compound  symmetry  case  theory  remark  result
RhSi  P2<sub>1</sub>3  isolated [100] wire in vacuum, 1.69 nm in diameter,, 82 atoms per unit cell, composition Rh<sub>41</sub>Si<sub>41</sub>, T = 300 K, transport along the wire axis, projected onto atomic spheres  r2SCAN  partly reconstructed from the ideal cut  fraction of the ballistic conductance carried by undercoordinated atoms 59.0 %
ferroelectric o-phase (Pca21) Hf<sub>0.5</sub>Zr<sub>0.5</sub>O<sub>2</sub> (001) layer between two grounded W (110) contacts  -  8 cation planes thick, ordered alloy, bcc W strained to fit the film, abrupt single-domain model, polarization counted from cubic fluorite, with 1/2 F added for each outermost cation at its top interface, at the top electrode  TASK on r2SCAN+rVV10 geometries  the same calculation in r2SCAN+rVV10 missed its lab check; includes any change in the interface's bonding  Δφ<sub>Bn</sub> on switching P from pointing toward the electrode to pointing away from it -0.83 eV
bare θ-TaN(0001), ending in Ta  -  surface Ta atom (bonded to 3 N, and to 2 C and O of the adsorbate; level with the adsorbate-free surface's top heavy atom; one of 2 alike) beside reacted hexafluoroacetylacetone (enol) (split into C5HF6O2 (on Ta) and H (on Ta)), coverage 1.12 × 10¹⁴ cm⁻²  RPBE ΔSCF on r2SCAN+rVV10 geometries  its lab check passed, but had no case like this; the surface is metastable, as it has a lower form; other products may be lower  Ta 4f7/2 chemical shift referenced to the substrate's own Ta 4f7/2 line -0.50 eV
H<sub>2</sub>* → 2 H* over diene-covered Ru(10-15) at a dmbd density of 1.8 nm⁻²  -  1.69 nm² cell, dmbd: 2,3-dimethylbutadiene  RPBE//rev-vdW-DF2  no saddle was found on the path; the clean surface's cell may differ in width  difference in the proposed energy profile's maximum, precovered minus clean surface, with the gas phase as energy zero -0.05 eV
non-crystalline In–Ga–Zn oxide with [In]:[Ga]:[Zn] = 1:3:2  -  O atom (neighbours Ga at 1.87 Å (which has 4 O), Zn at 1.88 Å (3 O), In at 2.07 Å (5 O); 3.83 Å from the defect) at an O vacancy (charge 0; the missing O was bonded to 2 In, 1 Ga and 1 Zn; nearest metals In at 1.8 Å, Zn at 1.9 Å, In at 2.3 Å, Zn at 3.2 Å and Ga at 3.2 Å)  r2SCAN with a full core hole  such values missed their lab check; a learned potential made the glass; includes a lasting rearrangement of the glass  oxygen K-edge absorption threshold shift ΔE relative to the same atom in the absence of the defect -0.42 eV; O K-edge XAS centroid shift vs. the same atom in the defect-free structure 0.36 eV
IrO<sub>2</sub>  P4<sub>2</sub>/mnm  Au<sub>O</sub> defect  r2SCAN  not checked against measurements  solution energy of Au relative to bulk Au and O<sub>2</sub> 7.19 eV
bare Co(0001)  -  O atom (in C5MoO5; bonded to C; one of 3 alike) of the adsorbed product of the step Mo(CO)6 → Mo(CO)5* + CO*, coverage 1.19 per nm²  r2SCAN ΔSCF on r2SCAN+rVV10 geometries  not checked against measurements; the product may have lower forms  O 1s XPS chemical shift (work function of the adsorbate-free surface added) from O bound to C in gas-phase molybdenum hexacarbonyl -2.40 eV; initial-state part of the O 1s shift (relative to O bonded to C in gaseous hexacarbonylmolybdenum, after adding the adsorbate-free surface's work function) -0.16 eV; final-state (screening) part of the O 1s shift (relative to O bonded to C in gaseous hexacarbonylmolybdenum, after adding the adsorbate-free surface's work function) -2.24 eV
C2/m β-Ga<sub>2</sub>O<sub>3</sub> with 8.33% V-for-Ga substitution (3.2×10²¹ dopants per cm³)  -  neutral impurity under periodic boundary conditions, site surrounded by 6 O, cell held at the undoped r2SCAN lattice, without spin-orbit coupling  TASK on r2SCAN geometries  not checked against measurements  calculated ⟨E⟩ of the 3rd-lowest majority-spin impurity band in the gap w.r.t. the valence band top 3.50 eV; calculated bottom of the third-lowest majority-spin impurity band in the gap (above the valence band edge) 3.45 eV; calculated top of the third-lowest majority-spin impurity band in the gap (above the valence band edge) 3.52 eV; band filling of the third-lowest majority-spin defect band in the gap 0.0 %; share on V of the third-lowest majority-spin impurity band in the gap 89 %; share on V's neighbors of the third-lowest majority-spin impurity band in the gap 8 %
NH<sub>2</sub> adsorbate on a tetragonal MoSi<sub>2</sub>(112) slab with Si termination and a pre-existing Si adlayer of 16.9 atoms/nm²  -  slab cell with a surface area of 1.24 nm²  RPBE//rev-vdW-DF2  the same calculation in rev-vdW-DF2 missed its lab check on clean surfaces; the surface itself rearranges; the layer rearranges into a lower form than its reference  energy of formation from NH<sub>3</sub>(g) and H<sub>2</sub>(g) -0.54 eV; change in adsorbate binding energy from the clean surface (positive = weakened, negative = strengthened) 0.16 eV
bare Mo(110) surface  -  band of the antisymmetric deformation of CH3 bonded to Pt (mixed with the antisymmetric deformation of CH3 bonded to two Mo and Pt; 2 modes per cell) at the reacting site after the step Pt(MeCp)Me3 → Pt(MeCp)Me2* + Me*, 1.1 nm² per periodic cell  PBEsol  such values missed their lab check in r2SCAN+rVV10; other bonds also changed, which the equation doesn't show; the product may have lower forms  mean harmonic wavenumber weighted by IR intensity 1378 cm^-1
amorphous In-Zn oxide (In:Zn = 1:1)  -  O atom (bonded to 3 In and 1 Zn; 2.79 Å from the defect) at an O vacancy (charge 0; the missing O was bonded to 4 In; nearest metals In at 1.4 Å, In at 2.0 Å, In at 2.4 Å, In at 2.5 Å and Zn at 3.3 Å)  HSE06 on r2SCAN geometries  such values missed their lab check; a learned potential made the glass  ¹⁷O quadrupole coupling constant (C_Q) 3.27 MHz
α-cristobalite SiO<sub>2</sub>(101) slab terminated by 2.4 Me3SiO and 2.4 OH groups per nm² of surface  -  C atom (in a molecule with no bond to the surface; bonded to 3 H and C; one of 4 alike) of intact adsorbed Hf(NEtMe)4, coverage 0.61 × 10¹⁴ cm⁻²  HSE06 ΔSCF on r2SCAN+rVV10 geometries  not checked against measurements; one of several forms of this termination  C 1s binding energy shift relative to C bonded to 3 H and one C in gas-phase Hf(NEtMe)4 -0.79 eV
amorphous In-Ga-Zn oxide (In:Ga:Zn = 2:1:2)  -  O atom (of a hydroxyl; neighbours Zn at 2.00 Å (which has 4 O), Zn at 2.05 Å (4 O), Zn at 2.06 Å (4 O); H at 0.980 Å; 0.98 Å from the defect) at interstitial H (charge -1; as a hydroxyl; nearest metals Zn at 2.3 Å, Zn at 2.4 Å, In at 2.4 Å, Zn at 2.5 Å and Ga at 3.3 Å)  HSE06 on r2SCAN geometries  such values missed their lab check; a learned potential made the glass; it may ionize in a larger cell; metals trap two of the electrons, and in HSE06 such forms are almost never as stable as charge +1  ¹⁷O quadrupole coupling constant (C_Q) -5.25 MHz; EFG tensor asymmetry 0.31
2H-MoTe<sub>2</sub> (P63/mmc) containing 1.6×10²¹ cm⁻³ substitutional Sb_Te defects (6.25% of Te sites)  -  non-SOC calculation, bulk layered phase, ordered array of charge-neutral dopants, undoped lattice constants from r2SCAN+rVV10  r2SCAN on r2SCAN+rVV10 geometries  not checked against measurements; its carriers are neither clearly free nor bound; the valence band edge is ill-defined  calculated average in-gap impurity band energy relative to the VBM 0.05 eV; calculated E<sub>bottom</sub>(in-gap impurity band) − E<sub>V</sub> -0.18 eV; calculated E<sub>max</sub>(in-gap impurity band) − E<sub>v</sub> 0.30 eV; in-gap impurity band (IB) occupancy 51 %; Sb-projected weight of the in-gap impurity band 13 %; degree of localisation of the in-gap impurity band on the atoms neighbouring Sb 38 %
4H-SiC(0001), with one OH on each top Si atom  -  surface O atom (bonded to Si, and to C of the adsorbate; level with the adsorbate-free surface's top heavy atom) beside reacted CF2 (turned into CHF2 (with H from the slab, on O)), coverage 1.02 per nm²  PBEsol ΔSCF on r2SCAN+rVV10 geometries  an idealized termination; other products may be lower  BE(O 1s) relative to E<sub>vac</sub> of the surface prior to adsorption (single-line experimental calibration) 537.52 eV
amorphous indium-zinc oxide (1:5 In:Zn)  -  O atom (bonded to 4 Zn; 2.97 Å from the defect) at an O vacancy holding one H (charge -1; as H on metal; the missing O was bonded to 1 In and 3 Zn; nearest metals Zn at 1.8 Å, Zn at 2.0 Å, Zn at 2.2 Å, In at 2.7 Å and Zn at 3.0 Å)  LAK on r2SCAN geometries  such values missed their lab check; a learned potential made the glass; it may ionize in a larger cell; metals trap two of the electrons, and in HSE06 such forms are almost never as stable as charge +1; includes a lasting rearrangement of the glass  ¹⁷O quadrupole coupling constant (C_Q) 3.08 MHz
the reaction 3 Al(CH3CH(CH2)CH3)3(g) + 2 Ni(PF3)4(g) → Ni2Al3(s) + 9/2 CH3CH(CH3)CH3(g) + 9/2 CH3C(CH2)CH3(g) + 8 PF3(g)  -  -  optB88-vdW//rev-vdW-DF2  this method missed its lab check, putting depositions too far uphill  ZPE-uncorrected reaction energy (electronic energies only) 1.08 eV; reaction Gibbs energy at 200 °C with all gaseous species at partial pressures of 1 bar -8.49 eV; reaction Gibbs energy at 300 °C with all gaseous species at partial pressures of 1 bar -10.32 eV; reaction Gibbs energy at 400 °C with all gaseous species at partial pressures of 1 bar -12.12 eV
NaCl-type GaN with 37.5% Zn and 12.5% Mo substitution on the cation sublattice  -  stress-free, Ga<sub>24</sub>Zn<sub>18</sub>Mo<sub>6</sub>N<sub>48</sub> SQS supercell, one configuration  r2SCAN+rVV10  -  average AIM (Bader) charge of Ga 1.72 e; average AIM (Bader) charge of Zn 1.19 e; average AIM (Bader) charge of Mo 2.29 e; average AIM (Bader) charge of N -1.59 e
InGaZnO<sub>4</sub>  P2/m  Si<sub>Ga</sub>–V<sub>In</sub> pair, ordered-cation cell, In site, coordination number 6 (O), d<sub>avg</sub> = 2.19 Å, M = 2 μB (q = +2), M = 1 μB (q = +1)  HISS  the same atoms are lower as another defect; such values missed their lab check  vertical PL energy, conduction band electron captured by the defect at q = +2 1.55 eV; vertical photoionization energy for hole emission from charge state +2 2.49 eV
interstitial Ge in amorphous Ta<sub>2</sub>N  -  largest interstitial voids as initial sites, relaxed, arithmetic mean over sites  r2SCAN  not checked against measurements; a learned potential made the glass; the glass settled further at some sites  solution energy relative to bulk Ge -0.30 eV
H interstitial at the SiO<sub>2</sub>/Si<sub>0.75</sub>Ge<sub>0.25</sub>(110) interface (Si<sub>0.75</sub>Ge<sub>0.25</sub> strained to Si)  -  9.5 Å into the Si0.75Ge0.25 from interface 2, bonded to 2 Si at charge +1, bonded to 1 Si at charge -1, Fermi level at the VBM of Si0.75Ge0.25, against H2 molecules  r2SCAN  one site in one model; not checked against measurements  ΔH<sub>f</sub> (q = +1) 1.27 eV; ΔH<sub>f</sub> (q = 0) 1.72 eV; ΔH<sub>f</sub> (q = -1) 1.83 eV
reaction Rh(acac)(cod)* → Rh(CH3C(O)CHC(CH2)O)(cod)* + H* on Rh(111) precovered with 7.6 O per nm²  -  1.57 nm² cell, acac: acetylacetonate, cod: 1,5-cyclooctadiene  RPBE//rev-vdW-DF2  the layer rearranges into a higher form than its reference, and a lower one may exist; the layer has a lower arrangement that the search missed; the search may have missed a lower arrangement of the layer; the reactant is unbound in this method, so this means little  forward activation barrier from the adsorbed reactant 1.66 eV
amorphous In-Ga oxide (In:Ga = 1:5)  -  Ga atom (with a share of the trapped electrons; neighbours O at 1.85, 1.92 and 1.94 Å; nearest metal Ga at 2.47 Å; 3.11 Å from the defect) at interstitial H (charge -1; as a hydroxyl; nearest metals Ga at 2.6 Å, In at 2.7 Å, Ga at 2.8 Å, Ga at 3.1 Å and Ga at 3.2 Å)  r2SCAN  a learned potential made the glass; metals trap two of the electrons, and in HSE06 such forms are almost never as stable as charge +1; includes a lasting rearrangement of the glass  defect-induced increase in the s-electron population of the atom's sphere 0.10
ordered Mg<sub>0.5</sub>Zn<sub>0.5</sub>Se  P-4m2  Ta<sub>Zn</sub> defect, atomically ordered alloy, each species in equilibrium with its pure elemental phase  r2SCAN+rVV10 with HSE06 band edges  not checked against measurements  formation energy ΔE<sub>f</sub> with the Fermi level at the center of the bandgap 2.27 eV; energetically most favorable charge state, Fermi level halfway between VBM and CBM 1 e
Rh(OH)Cl<sub>2</sub>···H<sub>2</sub>O precursor complex on the gas-phase protolysis pathway to Rh(OH)<sub>2</sub>Cl + HCl  -  S = 0  ωB97X-D3(BJ)  -  Hirshfeld partial charge summed over the first reactant's atoms -0.18 e
non-crystalline In–Ga–Zn oxide with [In]:[Ga]:[Zn] = 3:2:1  -  metal with a share of the trapped electrons at an O vacancy holding one H (charge -1; with two electrons trapped on metals)  LAK ΔSCF on r2SCAN geometries  not checked against measurements; a learned potential made the glass; without the cell's charged background, about 0.2 eV higher per unit of positive charge; most sites may ionize in a larger cell; some sites include a lasting rearrangement of the glass; most sites are probably less stable than at charge +1  In 3d CLS (min. of 39 In sites, site BE minus average In BE in the defect-free film) -1.02 eV; shift in In 3d core-electron binding energy (ΔCEBE) from the In average of the film without defects, maximum of 39 indium sites -0.02 eV; average In 3d binding energy shift of the 10 In atoms coordinated by 3 O, with respect to the In average in the defect-free film -0.47 eV; average In 3d binding energy shift of the 14 In atoms coordinated by 4 O, with respect to the In average in the defect-free film -0.45 eV; In 3d core-level shift (CLS) from the mean In 3d binding energy of the defect-free film, averaged over the 3 sites with 4 O and 1 H nearest neighbours -0.40 eV; average In 3d binding energy shift of the 10 In atoms coordinated by 5 O, with respect to the In average in the defect-free film -0.50 eV
amorphous gallium-zinc oxide (5:1 Ga:Zn)  -  Ga atom (bonded to 5 O at 1.84 to 2.06 Å), defect-free, melt-quenched sample 4  HSE06 on r2SCAN geometries  such values missed their lab check; a learned potential made the glass  NQCC C_Q for Ga-71 -11.8 MHz
wurtzite ZnO with 4.17% Li on the cation sublattice compensated by V_O on 2.08% of O sites  -  zero stress, single Zn<sub>46</sub>Li<sub>2</sub>O<sub>47</sub> SQS, monodomain state  LDA  the same calculation in r2SCAN+rVV10 missed its lab check  d33 12.5 pm/V; d31 -6.3 pm/V; d15 -14.6 pm/V; d<sub>33,f</sub> with in-plane substrate clamping, along c 5.90 pm/V
amorphous indium-zinc oxide (2:1 In:Zn)  -  Zn atom (bonded to 5 O at 1.99 to 2.27 Å), defect-free, melt-quenched sample 4  HSE06 on r2SCAN geometries  such values missed their lab check; a learned potential made the glass  zinc-67 quadrupolar coupling C_Q 14.3 MHz
antipolar Pbca phase of ZrO<sub>2</sub> with 6.25% cation-site Sc and 3.12% anion-site H substitution  -  stress-free, Zr<sub>30</sub>Sc<sub>2</sub>O<sub>62</sub>H<sub>2</sub> SQS supercell, one configuration  PBEsol  not checked against measurements  E − E_Pca2_1 -9.5 meV per formula unit
diamond(100)-(2×1), with one H on each dimer atom  -  etch step (*C)2(*CH)CH + I(g) → (*C)2(*CH)C• + HI(g) (I• taking H), 1.01 nm² cell  rev-vdW-DF2//r2SCAN+rVV10  r2SCAN+rVV10 missed its lab check on barriers; no saddle was found; semilocal DFT tends to lower or remove radicals' barriers; the gas has taken charge in one state, which semilocal DFT tends to put too low  forward activation barrier starting from the adsorbed reactant 1.81 eV
free-standing (01-12)-cut membrane of corundum-structured Al<sub>2</sub>O<sub>3</sub> (R-3c) comprising 8 cationic layers  -  indexed on a 4.8 × 4.8 × 13.0 Å cell, 2×2 cell, bare, 2 Mg for Al and 1 O vacancy per 97 Å² cell, dopants in the outermost cation layer  LDA on r2SCAN+rVV10 geometries  not checked against measurements  solution energy (taking up rock-salt MgO and giving off corundum) 0.334 eV per Mg; change in E<sub>vac</sub>(dopant side) − E<sub>vac</sub>(far side) due to doping -0.46 eV